Q: What does r²SCAN give for AlB$_{2}$Li$_{3}$O$_{6}$ (space group P$\bar{1}$, No. 2) (T = 300 K)?
A: The frequency at 50% cumulative lattice thermal conductivity for 100 nm grains is 93 cm⁻¹ and the frequency at 90% cumulative lattice thermal conductivity for 100 nm grains is 290 cm⁻¹.

Task: estimate the r²SCAN result for BaF$_{6}$O$_{4}$Zr$_{3}$ (space group Fm$\bar{3}$m, No. 225) (T = 600 K).
Answer: frequency at 50% cumulative lattice thermal conductivity for 100 nm grains 68 cm⁻¹ and frequency at 90% cumulative lattice thermal conductivity for 100 nm grains 254 cm⁻¹

Task: estimate the r²SCAN result for KN$_{7}$P$_{4}$ (space group Pnma, No. 62) (T = 300 K).
Answer: frequency at 50% cumulative lattice thermal conductivity for 100 nm grains 164 cm⁻¹ and frequency at 90% cumulative lattice thermal conductivity for 100 nm grains 426 cm⁻¹

Task: estimate the r²SCAN result for Ca$_{4}$P$_{4}$Si (space group P4$_{2}$/nmc, No. 137) (T = 600 K).
Answer: frequency at 50% cumulative lattice thermal conductivity for 100 nm grains 76 cm⁻¹ and frequency at 90% cumulative lattice thermal conductivity for 100 nm grains 167 cm⁻¹

Q: What does r²SCAN+rVV10 give for Sr3Ga2As4 (space group C2/c) (at 600 K)?
A: The frequency at 50% cumulative lattice thermal conductivity for 100 nm grains is 42 cm⁻¹ and the frequency at 90% cumulative lattice thermal conductivity for 100 nm grains is 116 cm⁻¹.

Task: estimate the r²SCAN result for samarium(III) fluoride (SmF$_{3}$) (space group Pnma, No. 62) (T = 600 K).
Answer: frequency at 50% cumulative lattice thermal conductivity for 100 nm grains 73 cm⁻¹ and frequency at 90% cumulative lattice thermal conductivity for 100 nm grains 204 cm⁻¹

Q: What does r²SCAN give for B$_{2}$Ge$_{2}$O$_{5}$ (space group P1, No. 1) (T = 300 K)?
A: The frequency at 50% cumulative lattice thermal conductivity for 100 nm grains is 50 cm⁻¹ and the frequency at 90% cumulative lattice thermal conductivity for 100 nm grains is 168 cm⁻¹.

Task: estimate the r²SCAN result for CaBiSbO6 (space group P-31c) (at 600 K).
Answer: frequency at 50% cumulative lattice thermal conductivity for 100 nm grains 75 cm⁻¹ and frequency at 90% cumulative lattice thermal conductivity for 100 nm grains 228 cm⁻¹

Q: What does r²SCAN+U give for BaSr2Mn2Si4O14 (space group C2) (at 600 K)?
A: The frequency at 50% cumulative lattice thermal conductivity for 100 nm grains is 63 cm⁻¹ and the frequency at 90% cumulative lattice thermal conductivity for 100 nm grains is 338 cm⁻¹.

Task: estimate the r²SCAN result for CaGa$_{2}$P$_{2}$ (space group P6$_{3}$/mmc, No. 194) (T = 300 K).
Answer: frequency at 50% cumulative lattice thermal conductivity for 100 nm grains 96 cm⁻¹ and frequency at 90% cumulative lattice thermal conductivity for 100 nm grains 192 cm⁻¹

Task: estimate the r²SCAN result for La$_{2}$MgO$_{6}$Si (space group R$\bar{3}$, No. 148) (T = 600 K).
Answer: frequency at 50% cumulative lattice thermal conductivity for 100 nm grains 150 cm⁻¹ and frequency at 90% cumulative lattice thermal conductivity for 100 nm grains 551 cm⁻¹

Q: What does r²SCAN+rVV10 give for P$_{6}$Sn$_{2}$Sr$_{5}$ (space group Pbam, No. 55) (T = 600 K)?
A: The frequency at 50% cumulative lattice thermal conductivity for 100 nm grains is 55 cm⁻¹ and the frequency at 90% cumulative lattice thermal conductivity for 100 nm grains is 122 cm⁻¹.

Q: What does r²SCAN+rVV10 give for I$_{3}$La$_{2}$N (space group C2/m, No. 12) (T = 600 K)?
A: The frequency at 50% cumulative lattice thermal conductivity for 100 nm grains is 39 cm⁻¹ and the frequency at 90% cumulative lattice thermal conductivity for 100 nm grains is 142 cm⁻¹.

Q: What does r²SCAN give for Mg6Ge2Si (space group Immm) (at 300 K)?
A: The frequency at 50% cumulative lattice thermal conductivity for 100 nm grains is 102 cm⁻¹ and the frequency at 90% cumulative lattice thermal conductivity for 100 nm grains is 224 cm⁻¹.

Q: What does r²SCAN+rVV10 give for InSbSe$_{4}$ (space group P2/m, No. 10) (T = 600 K)?
A: The frequency at 50% cumulative lattice thermal conductivity for 100 nm grains is 53 cm⁻¹ and the frequency at 90% cumulative lattice thermal conductivity for 100 nm grains is 107 cm⁻¹.

Task: estimate the r²SCAN result for CaF$_{4}$Sr (space group R$\bar{3}$m, No. 166) (T = 300 K).
Answer: frequency at 50% cumulative lattice thermal conductivity for 100 nm grains 99 cm⁻¹ and frequency at 90% cumulative lattice thermal conductivity for 100 nm grains 261 cm⁻¹